Relaxed structures from a DFT study of these cases:
- an O vacancy with added NH near the interface of nitrided SiO2 on the polar faces of 4H-SiC
- an O vacancy near the interface of nitrided SiO2 on the polar faces of 4H-SiC

They can include metastable forms and reference structures, such as a clean host or a free molecule. Learned potentials proposed many of the starting structures, and made any amorphous part.

A periodic cell (C83H4N14O61Si122, charge +3, net moment 1 μB), relaxed in r2SCAN:
284
Lattice="11.0972 0 0 -0.4268 11.089 0 -0.4669 -0.38 26.8402" pbc="T T T"
C 7.985 0.713 0.541
C 3.271 7.265 0.649
C 0.231 7.93 0.65
C 2.025 2.069 0.713
C 6.324 6.519 0.741
C 10.126 2.949 0.792
N 5.006 1.392 0.925
C 1.21 5.055 0.862
N 8.386 8.797 0.891
N 5.406 9.585 0.866
N 2.454 10.271 0.943
N 10.546 10.982 0.901
N 7.092 3.621 0.971
N 4.188 4.288 0.975
N 9.243 5.836 1.006
Si 7.11 10.031 1.242
Si 9.723 1.152 1.3
Si 6.682 1.915 1.343
Si 5.034 7.891 1.283
Si 2.001 8.599 1.332
Si 10.05 9.315 1.29
Si 1.576 0.348 1.357
Si 3.752 2.594 1.358
Si 0.759 3.331 1.422
Si 8.774 4.141 1.423
Si 5.834 4.778 1.436
Si 2.936 5.497 1.427
Si 8.054 7.093 1.403
Si 4.144 10.785 1.358
Si -0.161 6.24 1.461
C 9.686 1.145 3.212
C 6.71 1.871 3.241
C 4.986 7.783 3.187
C 1.998 8.505 3.215
C 10.133 9.245 3.207
C 7.131 10.04 3.179
C 4.143 10.75 3.248
C 1.579 0.392 3.251
C 3.71 2.603 3.26
C 0.743 3.343 3.295
C 8.831 4.099 3.296
C 5.853 4.839 3.304
C 2.878 5.572 3.293
C -0.12 6.296 3.313
C 7.975 7.066 3.278
Si 8.837 10.506 3.839
Si 6.278 0.158 3.87
Si 3.286 0.886 3.891
Si 0.298 1.619 3.886
Si 8.406 2.366 3.885
Si 5.421 3.099 3.897
Si 2.449 3.836 3.914
Si 10.545 4.569 3.92
Si 7.556 5.334 3.918
Si 4.577 6.071 3.9
Si 1.589 6.793 3.9
Si 9.692 7.546 3.901
Si 6.702 8.315 3.852
Si 3.714 9.03 3.86
Si 0.723 9.762 3.871
C 6.275 0.152 5.774
C 3.288 0.889 5.791
C 0.299 1.624 5.786
C 8.412 2.365 5.785
C 5.424 3.106 5.793
C 2.443 3.848 5.805
C 10.549 4.582 5.808
C 7.559 5.334 5.805
C 4.573 6.077 5.793
C 1.586 6.807 5.795
C 9.69 7.549 5.793
C 6.692 8.297 5.76
C 3.71 9.02 5.764
C 0.729 9.756 5.774
C 8.838 10.498 5.753
Si 1.583 0.394 6.403
Si 9.69 1.132 6.396
Si 6.704 1.874 6.402
Si 3.718 2.613 6.415
Si 0.734 3.35 6.411
Si 8.837 4.093 6.407
Si 5.849 4.838 6.406
Si 2.867 5.577 6.413
Si -0.123 6.314 6.408
Si 7.976 7.063 6.402
Si 4.993 7.799 6.401
Si 2.008 8.53 6.407
Si 10.116 9.274 6.398
Si 7.127 10.014 6.391
Si 4.142 10.745 6.399
C 1.584 0.398 8.303
C 9.692 1.135 8.294
C 6.701 1.88 8.297
C 3.715 2.618 8.314
C 0.733 3.355 8.31
C 8.836 4.099 8.299
C 5.845 4.841 8.299
C 2.863 5.578 8.312
C -0.126 6.321 8.303
C 7.977 7.067 8.298
C 4.991 7.798 8.296
C 2.006 8.535 8.309
C 10.118 9.282 8.296
C 7.126 10.015 8.29
C 4.139 10.745 8.301
Si -0.119 -0.087 8.931
Si 7.982 0.648 8.919
Si 4.995 1.38 8.918
Si 2.009 2.116 8.928
Si 10.116 2.862 8.902
Si 7.124 3.609 8.911
Si 4.146 4.347 8.928
Si 1.154 5.089 8.918
Si 9.261 5.832 8.91
Si 6.269 6.568 8.923
Si 3.288 7.306 8.931
Si 0.294 8.049 8.927
Si 8.41 8.795 8.921
Si 5.42 9.515 8.929
Si 2.432 10.257 8.941
C -0.112 -0.076 10.839
C 7.983 0.657 10.819
C 4.994 1.378 10.82
C 10.115 2.869 10.806
C 7.123 3.617 10.809
C 4.149 4.351 10.842
C 1.151 5.093 10.838
C 9.262 5.838 10.814
C 6.269 6.57 10.824
C 3.282 7.307 10.844
C 0.283 8.057 10.84
C 8.411 8.807 10.819
C 5.413 9.507 10.835
C 2.01 2.117 10.856
C 2.427 10.253 10.852
Si 9.694 1.145 11.437
Si 6.7 1.892 11.424
Si 3.733 2.615 11.416
Si 0.718 3.354 11.38
Si 8.832 4.106 11.38
Si 2.868 5.59 11.431
Si -0.136 6.34 11.431
Si 7.976 7.086 11.417
Si 7.115 10.023 11.444
Si 1.588 0.385 11.511
Si 5.865 4.853 11.458
Si 4.991 7.781 11.482
Si 1.987 8.526 11.472
Si 10.107 9.307 11.466
Si 4.141 10.74 11.453
C 9.707 1.163 13.32
C 6.684 1.907 13.291
C 8.84 4.101 13.298
C 7.978 7.098 13.283
C 7.099 10.033 13.332
C 4.139 10.736 13.344
C 3.743 2.619 13.353
C 0.719 3.363 13.387
C 5.897 4.86 13.375
C 2.868 5.574 13.392
C -0.147 6.352 13.402
C 4.97 7.756 13.41
C 1.973 8.494 13.356
C 10.101 9.344 13.377
C 1.605 0.385 13.46
Si 2.458 3.841 13.643
Si 10.523 4.621 13.69
Si 6.257 0.182 13.949
Si 8.398 2.375 13.911
Si 7.619 5.389 13.903
Si 3.685 9.01 13.93
Si 3.331 0.882 14.005
Si 0.298 1.605 14.049
Si 5.477 3.155 13.999
Si 9.628 7.651 13.953
Si 6.688 8.303 13.974
Si 8.779 10.558 13.952
Si 4.594 6.013 14.065
Si 1.574 6.775 14.07
Si 0.716 9.725 14.072
O 7.946 5.454 15.503
H 6.706 8.284 15.454
O 3.481 8.974 15.549
O 3.64 1.016 15.616
N 8.431 2.245 15.62
O 8.56 10.721 15.588
N 6.296 0.416 15.686
N 5.415 3.116 15.746
O 4.551 5.677 15.686
N 9.482 7.77 15.659
N 1.666 6.787 15.826
N 0.727 9.402 15.811
C 0.388 1.754 15.868
Si 7.919 0.715 16.24
Si 5.069 1.476 16.304
Si 2.141 8.441 16.295
H -0.232 2.436 16.443
Si 9.024 6.274 16.395
H 1.054 1.139 16.461
O 10.441 5.377 16.476
Si 5.029 4.505 16.75
Si -0.634 8.752 16.707
Si 0.64 6.208 17.133
O 6.145 5.181 17.704
O -0.002 7.601 17.674
O 7.889 0.752 17.813
O 3.922 3.915 17.816
O 8.338 6.626 17.776
O 2.57 8.405 17.816
O 4.921 1.521 17.909
O 9.778 9.65 17.852
Si 6.945 6.313 18.543
O 1.143 5.597 18.561
O 6.088 7.68 18.679
O 0.336 0.582 18.844
Si 4.01 2.583 18.773
O 2.543 1.948 18.986
Si 7.637 0.334 19.346
Si 10.041 10.425 19.253
Si 2.499 8.805 19.373
O 6.031 10.308 19.41
O 2.144 10.381 19.424
Si 1.767 0.691 19.611
O 9.037 -0.279 19.826
Si 5.581 8.779 19.767
O 7.457 5.762 19.958
Si 0.695 6.321 20.007
O 3.987 8.651 19.96
O 10.16 6.169 20.113
O 1.44 7.779 20.057
O 7.445 1.71 20.162
O 4.655 2.824 20.219
O -0.342 9.751 20.578
Si 8.829 5.489 20.781
O 8.958 3.867 20.912
O 1.435 0.819 21.202
O 6.242 8.377 21.179
Si 7.945 2.682 21.374
O 1.224 5.606 21.37
Si 5.146 2.606 21.747
O 6.571 3.357 21.929
Si 0.223 10.623 21.852
O 5.423 1.053 22.141
O 8.599 6.149 22.231
O 7.579 10.406 22.174
O 8.676 1.804 22.524
Si 6.597 9.179 22.522
O 10.528 -0.018 22.786
O 4.003 3.117 22.755
O 1.275 9.86 22.823
Si 8.978 0.289 23.012
Si 1.321 5.759 22.971
O 5.288 9.784 23.245
O 2.368 6.911 23.422
Si 5.274 0.22 23.522
Si 7.751 6.615 23.503
O 7.331 8.16 23.497
O 1.852 4.366 23.561
O 6.431 5.689 23.683
O -0.065 6.124 23.719
O 3.719 0.211 23.887
Si 3.204 3.646 24.04
Si 2.038 10.344 24.173
O 8.633 -0.008 24.587
O 4.596 7.299 24.716
O 6.143 0.855 24.762
O 4.216 4.666 24.798
Si 5.314 5.843 24.822
O 8.669 6.55 24.822
Si 3.005 7.525 24.757
O 2.567 9.041 24.963
O 1.506 0.118 25.142
O 2.662 2.523 25.075
Si 10.152 6.038 25.064
O -0.05 2.155 25.203
O 8.269 2.369 25.343
Si 7.601 0.864 25.492
O 10 4.471 25.464
Si 1.428 1.648 25.668
Si 9.736 2.907 25.804
O 2.539 6.684 26.119
O -0.248 7.164 26.107
O 6.139 5.876 26.218
H 0.791 4.669 26.612

A periodic cell (C83H4N14O61Si122, charge +3, net moment 1 μB), relaxed in r2SCAN:
284
Lattice="11.0972 0 0 -0.4268 11.089 0 -0.4669 -0.38 26.8402" pbc="T T T"
C 7.984 0.708 0.537
C 3.266 7.26 0.643
C 0.228 7.924 0.645
C 2.022 2.063 0.708
C 6.321 6.514 0.736
C 10.124 2.944 0.787
N 5.003 1.385 0.921
C 1.207 5.049 0.857
N 8.383 8.792 0.887
N 5.403 9.58 0.862
N 2.452 10.266 0.939
N 10.543 10.977 0.897
N 7.089 3.615 0.966
N 4.185 4.281 0.971
N 9.239 5.831 1.003
Si 7.108 10.027 1.235
Si 9.72 1.147 1.293
Si 6.68 1.908 1.336
Si 5.031 7.886 1.276
Si 1.998 8.595 1.329
Si 10.048 9.31 1.284
Si 1.574 0.343 1.35
Si 3.749 2.587 1.351
Si 0.756 3.325 1.415
Si 8.771 4.135 1.417
Si 5.831 4.771 1.429
Si 2.933 5.491 1.421
Si 8.051 7.088 1.398
Si 4.142 10.779 1.353
Si -0.164 6.234 1.455
C 1.577 0.386 3.247
C 9.684 1.139 3.206
C 6.707 1.864 3.236
C 4.983 7.778 3.182
C 1.996 8.499 3.211
C 10.13 9.239 3.201
C 7.127 10.035 3.174
C 4.14 10.744 3.244
C 3.708 2.596 3.256
C 0.741 3.338 3.289
C 8.828 4.093 3.291
C 5.849 4.833 3.298
C 2.876 5.566 3.288
C -0.124 6.291 3.307
C 7.971 7.062 3.274
Si 6.696 8.31 3.85
Si 8.832 10.501 3.834
Si 6.274 0.152 3.868
Si 3.283 0.88 3.889
Si 0.295 1.614 3.882
Si 8.402 2.361 3.881
Si 5.418 3.094 3.894
Si 2.446 3.831 3.91
Si 10.542 4.563 3.915
Si 7.551 5.33 3.913
Si 4.574 6.066 3.896
Si 1.586 6.788 3.897
Si 9.688 7.542 3.897
Si 3.71 9.024 3.859
Si 0.719 9.756 3.869
C 8.834 10.489 5.745
C 6.273 0.145 5.771
C 3.286 0.881 5.787
C 0.298 1.615 5.779
C 8.409 2.357 5.777
C 5.423 3.098 5.788
C 2.442 3.841 5.798
C 10.546 4.575 5.799
C 7.553 5.329 5.797
C 4.572 6.071 5.786
C 1.584 6.799 5.79
C 9.685 7.543 5.786
C 6.687 8.291 5.759
C 3.708 9.013 5.763
C 0.727 9.746 5.77
Si 1.583 0.383 6.406
Si 9.689 1.12 6.393
Si 6.705 1.863 6.407
Si 3.72 2.604 6.418
Si 0.735 3.341 6.411
Si 8.833 4.086 6.403
Si 5.846 4.829 6.411
Si 2.87 5.568 6.415
Si -0.126 6.307 6.406
Si 7.974 7.055 6.404
Si 4.99 7.789 6.409
Si 2.009 8.518 6.414
Si 10.115 9.265 6.401
Si 7.126 10.006 6.396
Si 4.142 10.735 6.406
C 1.581 0.388 8.297
C 9.687 1.124 8.279
C 6.699 1.871 8.296
C 3.715 2.613 8.307
C 0.729 3.351 8.299
C 8.824 4.097 8.283
C 5.835 4.835 8.298
C 2.864 5.572 8.3
C -0.133 6.32 8.289
C 7.97 7.063 8.295
C 4.983 7.79 8.302
C 2.005 8.525 8.312
C 10.114 9.279 8.294
C 7.122 10.011 8.292
C 4.137 10.738 8.301
Si -0.12 -0.091 8.939
Si 7.987 0.642 8.935
Si 4.994 1.372 8.936
Si 2.014 2.105 8.931
Si 10.104 2.852 8.888
Si 7.117 3.601 8.915
Si 1.158 5.092 8.913
Si 9.259 5.825 8.909
Si 6.265 6.557 8.935
Si 0.292 8.042 8.933
Si 8.409 8.786 8.93
Si 5.42 9.503 8.943
Si 4.137 4.337 8.951
Si 3.284 7.286 8.96
Si 2.432 10.246 8.953
C -0.113 -0.075 10.844
C 7.992 0.655 10.837
C 4.987 1.374 10.824
C 2.008 2.111 10.828
C 10.092 2.864 10.758
C 7.105 3.611 10.802
C 1.149 5.109 10.797
C 9.255 5.835 10.804
C 6.263 6.559 10.828
C 0.279 8.059 10.836
C 8.41 8.801 10.821
C 5.416 9.494 10.841
C 4.134 4.341 10.855
C 3.271 7.276 10.869
C 2.428 10.243 10.857
Si 0.704 3.37 11.312
Si 6.689 1.887 11.439
Si 8.813 4.096 11.364
Si -0.135 6.339 11.425
Si 7.968 7.079 11.426
Si 1.59 0.393 11.518
Si 9.711 1.164 11.465
Si 3.711 2.612 11.474
Si 5.842 4.843 11.476
Si 2.841 5.547 11.521
Si 4.977 7.766 11.503
Si 1.985 8.515 11.489
Si 10.106 9.309 11.476
Si 7.116 10.019 11.462
Si 4.143 10.737 11.464
C 0.667 3.405 13.138
C 6.69 1.903 13.301
C 8.811 4.103 13.272
C 7.972 7.092 13.286
C 7.118 10.029 13.344
C 4.16 10.712 13.345
C 9.761 1.186 13.382
C 3.716 2.601 13.356
C 5.877 4.848 13.385
C -0.156 6.354 13.393
C 4.961 7.733 13.421
C 1.968 8.486 13.366
C 10.105 9.342 13.378
C 1.622 0.393 13.466
C 2.822 5.487 13.467
Si 10.515 4.608 13.581
Si 8.406 2.387 13.921
Si 7.6 5.381 13.906
Si 3.683 8.995 13.939
Si 6.274 0.176 13.961
Si 3.366 0.875 14.008
Si 0.427 1.763 14.014
Si 5.434 3.136 14
Si 2.304 3.687 14.003
Si 9.629 7.644 13.954
Si 6.682 8.293 13.984
Si 8.805 10.568 13.968
Si 4.544 5.977 14.086
Si 1.577 6.746 14.089
Si 0.716 9.737 14.079
C 1.331 2.745 15.456
O 7.955 5.44 15.502
H 6.704 8.276 15.463
O 3.695 0.947 15.621
N 8.536 2.235 15.623
O 3.474 8.969 15.555
O 8.592 10.718 15.604
N 6.339 0.416 15.695
O 4.564 5.673 15.714
N 9.484 7.766 15.659
N 5.415 3.103 15.754
N 1.648 6.805 15.847
N 0.715 9.42 15.818
H 0.586 3.436 15.872
Si 7.959 0.726 16.248
Si 5.096 1.459 16.314
H 1.825 2.238 16.279
Si 2.127 8.454 16.304
Si 9.022 6.271 16.4
O 10.431 5.393 16.532
Si 10.453 8.759 16.711
Si 5.036 4.492 16.76
Si 0.632 6.228 17.154
O 6.159 5.16 17.717
O -0.002 7.628 17.695
O 7.9 0.785 17.821
O 3.935 3.911 17.834
O 8.322 6.645 17.77
O 2.562 8.434 17.825
O 4.939 1.513 17.921
O 9.742 9.649 17.852
Si 6.942 6.311 18.542
O 1.154 5.618 18.576
O 6.075 7.672 18.68
O 0.355 0.569 18.801
Si 4.024 2.577 18.778
O 2.553 1.951 18.985
Si 10.041 10.436 19.236
Si 7.646 0.35 19.347
Si 2.505 8.818 19.384
O 6.056 10.305 19.406
O 2.16 10.393 19.46
Si 1.766 0.698 19.597
O 9.056 -0.235 19.835
Si 5.587 8.781 19.763
O 7.464 5.773 19.961
Si 0.702 6.335 20.015
O 3.995 8.663 19.966
O 10.167 6.183 20.126
O 1.453 7.79 20.08
O 7.433 1.719 20.173
O 4.661 2.819 20.229
O -0.344 9.756 20.562
Si 8.834 5.498 20.781
O 8.96 3.875 20.917
O 1.403 0.841 21.184
O 6.248 8.378 21.177
Si 7.947 2.689 21.378
O 1.228 5.605 21.373
Si 5.153 2.606 21.753
Si 0.217 10.632 21.833
O 6.575 3.359 21.947
O 5.426 1.051 22.148
O 8.602 6.151 22.236
O 7.572 10.414 22.172
O 8.684 1.809 22.527
Si 6.597 9.182 22.518
O 10.528 -0.03 22.785
O 4.008 3.115 22.763
O 1.28 9.875 22.803
Si 8.981 0.291 23.005
Si 1.325 5.755 22.97
O 5.286 9.78 23.247
O 2.377 6.904 23.421
Si 5.274 0.216 23.523
Si 7.75 6.623 23.5
O 7.335 8.168 23.499
O 1.851 4.364 23.568
O 6.425 5.701 23.68
O -0.059 6.126 23.721
O 3.72 0.21 23.896
Si 3.206 3.646 24.042
Si 2.033 10.346 24.16
O 8.637 -0.006 24.584
O 4.593 7.304 24.738
O 6.14 0.849 24.766
O 4.213 4.671 24.803
Si 5.311 5.847 24.821
O 8.666 6.551 24.823
Si 3.001 7.527 24.754
O 2.551 9.04 24.956
O 1.501 0.117 25.135
O 2.664 2.524 25.081
Si 10.149 6.037 25.057
O -0.051 2.156 25.2
O 8.264 2.369 25.343
Si 7.601 0.861 25.484
O 9.996 4.471 25.463
Si 1.427 1.646 25.661
Si 9.734 2.906 25.797
O 2.528 6.684 26.117
O -0.249 7.162 26.105
O 6.143 5.871 26.216
H 0.788 4.664 26.607

A periodic cell (C83H4N14O61Si122, charge +4), relaxed in r2SCAN:
284
Lattice="11.0972 0 0 -0.4268 11.089 0 -0.4669 -0.38 26.8402" pbc="T T T"
C 7.991 0.712 0.534
C 3.27 7.257 0.634
C 0.242 7.918 0.638
C 2.028 2.066 0.711
C 6.325 6.514 0.735
C 10.131 2.948 0.787
N 5.01 1.389 0.923
C 1.214 5.049 0.86
N 8.394 8.795 0.893
N 5.411 9.585 0.865
N 2.46 10.272 0.943
N 10.55 10.981 0.902
N 7.094 3.619 0.969
N 4.189 4.283 0.976
N 9.245 5.834 1.007
Si 7.115 10.034 1.232
Si 9.724 1.154 1.29
Si 6.687 1.911 1.334
Si 5.038 7.895 1.279
Si 2.008 8.606 1.33
Si 10.054 9.319 1.287
Si 1.581 0.35 1.351
Si 3.754 2.588 1.352
Si 0.762 3.326 1.418
Si 8.777 4.137 1.417
Si 5.834 4.771 1.432
Si 2.938 5.49 1.424
Si 8.061 7.092 1.402
Si 4.15 10.786 1.353
Si -0.157 6.23 1.457
C 1.585 0.388 3.25
C 9.692 1.14 3.206
C 6.715 1.866 3.237
C 4.987 7.776 3.181
C 2.004 8.497 3.209
C 10.14 9.237 3.205
C 7.134 10.036 3.174
C 4.147 10.746 3.246
C 3.714 2.598 3.259
C 0.748 3.339 3.293
C 8.835 4.094 3.293
C 5.855 4.834 3.302
C 2.88 5.566 3.293
C -0.118 6.291 3.31
C 7.975 7.061 3.277
Si 8.836 10.508 3.837
Si 6.279 0.157 3.871
Si 3.289 0.885 3.894
Si 0.3 1.618 3.886
Si 8.407 2.365 3.884
Si 5.422 3.095 3.897
Si 2.452 3.831 3.916
Si 10.547 4.563 3.921
Si 7.557 5.329 3.918
Si 4.578 6.066 3.902
Si 1.591 6.788 3.903
Si 9.695 7.54 3.902
Si 6.704 8.313 3.853
Si 3.717 9.032 3.866
Si 0.725 9.765 3.875
C 8.84 10.489 5.748
C 6.277 0.146 5.773
C 3.292 0.883 5.792
C 0.304 1.616 5.784
C 8.415 2.357 5.781
C 5.425 3.1 5.791
C 2.447 3.841 5.807
C 10.553 4.573 5.806
C 7.561 5.325 5.802
C 4.575 6.07 5.793
C 1.589 6.801 5.797
C 9.691 7.54 5.79
C 6.693 8.288 5.758
C 3.712 9.016 5.766
C 0.733 9.748 5.774
Si 1.591 0.388 6.41
Si 9.696 1.123 6.399
Si 6.707 1.867 6.406
Si 3.724 2.605 6.425
Si 0.742 3.341 6.418
Si 8.842 4.083 6.411
Si 5.853 4.828 6.413
Si 2.872 5.568 6.423
Si -0.118 6.303 6.415
Si 7.979 7.05 6.406
Si 4.996 7.788 6.409
Si 2.013 8.522 6.419
Si 10.12 9.262 6.402
Si 7.129 10.002 6.393
Si 4.146 10.738 6.411
C 1.589 0.392 8.303
C 9.694 1.124 8.291
C 6.7 1.875 8.293
C 3.717 2.611 8.322
C 0.737 3.346 8.311
C 8.838 4.091 8.297
C 5.847 4.833 8.302
C 2.865 5.571 8.317
C -0.124 6.311 8.304
C 7.978 7.057 8.297
C 4.99 7.79 8.299
C 2.009 8.533 8.317
C 10.121 9.271 8.292
C 7.124 10.004 8.283
C 4.138 10.741 8.31
Si -0.11 -0.101 8.93
Si 7.976 0.637 8.912
Si 5.001 1.375 8.935
Si 2.013 2.107 8.944
Si 10.121 2.855 8.905
Si 7.128 3.601 8.919
Si 4.149 4.34 8.941
Si 1.157 5.078 8.93
Si 9.264 5.821 8.918
Si 6.27 6.559 8.93
Si 3.289 7.298 8.943
Si 0.298 8.038 8.934
Si 8.411 8.783 8.923
Si 5.418 9.506 8.937
Si 2.432 10.255 8.963
C -0.101 -0.095 10.823
C 7.97 0.642 10.794
C 5.003 1.376 10.839
C 10.12 2.856 10.802
C 7.13 3.61 10.815
C 1.152 5.08 10.847
C 9.265 5.827 10.818
C 6.269 6.563 10.826
C 0.289 8.045 10.838
C 8.411 8.796 10.816
C 5.405 9.499 10.837
C 2.014 2.109 10.872
C 4.151 4.345 10.851
C 3.279 7.302 10.85
C 2.422 10.259 10.883
Si 9.687 1.113 11.388
Si 6.715 1.887 11.442
Si 3.738 2.609 11.439
Si 0.719 3.341 11.399
Si 8.84 4.092 11.391
Si 2.868 5.584 11.443
Si -0.133 6.331 11.439
Si 7.977 7.075 11.423
Si 7.108 10.012 11.437
Si 5.868 4.846 11.467
Si 4.988 7.774 11.491
Si 1.986 8.524 11.488
Si 10.114 9.292 11.461
Si 4.143 10.74 11.478
Si 1.571 0.393 11.553
C 9.672 1.108 13.211
C 6.716 1.909 13.322
C 8.857 4.084 13.31
C 7.98 7.084 13.286
C 7.088 10.014 13.316
C 3.751 2.616 13.374
C 0.718 3.351 13.416
C 5.903 4.857 13.377
C 2.866 5.569 13.397
C -0.14 6.351 13.402
C 4.966 7.75 13.414
C 1.971 8.502 13.367
C 10.11 9.322 13.361
C 4.141 10.743 13.37
C 1.563 0.418 13.566
Si 2.459 3.834 13.652
Si 10.534 4.627 13.706
Si 8.451 2.335 13.907
Si 7.626 5.373 13.911
Si 3.685 9.011 13.943
Si 8.776 10.515 13.912
Si 6.28 0.184 13.964
Si 5.493 3.158 14.016
Si 9.632 7.639 13.954
Si 6.685 8.29 13.975
Si 3.334 0.89 14.057
Si 0.141 1.626 14.065
Si 4.596 6.009 14.072
Si 1.577 6.777 14.079
Si 0.706 9.727 14.099
O 7.96 5.431 15.51
H 6.706 8.279 15.454
N 8.837 2.091 15.581
O 3.477 8.981 15.559
O 8.581 10.582 15.556
N 6.403 0.474 15.688
O 3.714 1.025 15.651
O 4.559 5.683 15.691
N 9.489 7.751 15.658
C 10.339 2.054 15.773
N 5.454 3.138 15.755
N 1.671 6.788 15.83
N 0.717 9.397 15.829
H 10.667 3.041 16.114
Si 8.049 0.679 16.224
Si 5.151 1.502 16.325
Si 2.138 8.442 16.307
Si 9.037 6.26 16.398
O 10.459 5.369 16.474
H 10.608 1.369 16.581
Si 10.451 8.743 16.716
Si 5.046 4.516 16.759
Si 0.651 6.21 17.141
O 6.158 5.192 17.714
O -0.003 7.596 17.682
O 8.01 0.747 17.798
O 3.937 3.917 17.813
O 8.364 6.608 17.783
O 2.576 8.385 17.822
O 5.001 1.548 17.929
O 9.76 9.636 17.863
Si 6.965 6.321 18.549
O 1.157 5.595 18.564
O 6.12 7.696 18.66
O 0.363 0.56 18.804
Si 4.039 2.587 18.772
O 2.578 1.931 18.953
Si 7.686 0.347 19.329
Si 10.06 10.418 19.253
Si 2.527 8.8 19.376
O 6.077 10.322 19.373
O 2.169 10.373 19.419
Si 1.791 0.684 19.581
Si 5.615 8.799 19.744
O 9.075 -0.258 19.856
O 4.023 8.666 19.945
O 7.471 5.783 19.971
Si 0.715 6.321 20.011
O 7.469 1.725 20.136
O 10.181 6.183 20.122
O 1.476 7.771 20.07
O 4.655 2.841 20.229
O -0.312 9.743 20.569
Si 8.848 5.499 20.782
O 8.976 3.877 20.901
O 1.447 0.825 21.171
O 6.275 8.398 21.157
Si 7.965 2.688 21.358
O 1.242 5.594 21.369
Si 5.163 2.611 21.746
Si 0.246 10.631 21.834
O 6.591 3.356 21.922
O 5.433 1.054 22.133
O 8.622 6.145 22.241
O 7.59 10.418 22.183
O 8.697 1.812 22.512
Si 6.611 9.186 22.511
O 10.552 -0.013 22.773
O 4.033 3.12 22.773
O 1.299 9.873 22.812
Si 9.004 0.3 23.001
Si 1.343 5.753 22.966
O 5.293 9.78 23.232
O 2.393 6.907 23.415
Si 5.286 0.218 23.509
Si 7.764 6.623 23.499
O 7.336 8.163 23.491
O 1.87 4.366 23.572
O 6.446 5.692 23.689
O -0.039 6.129 23.721
O 3.736 0.214 23.899
Si 3.224 3.647 24.048
Si 2.051 10.349 24.166
O 8.668 0.01 24.584
O 4.606 7.301 24.743
Si 3.016 7.531 24.748
O 6.16 0.848 24.751
O 4.229 4.67 24.818
Si 5.326 5.844 24.821
O 8.684 6.565 24.823
Si 10.163 6.039 25.05
O 2.568 9.041 24.963
O 1.516 0.118 25.141
O 2.677 2.527 25.087
O -0.04 2.161 25.202
O 8.271 2.381 25.343
Si 7.616 0.868 25.474
O 10.008 4.478 25.468
Si 1.438 1.649 25.66
Si 9.743 2.911 25.794
O 2.536 6.684 26.117
O -0.235 7.172 26.107
O 6.156 5.884 26.223
H 0.795 4.662 26.609
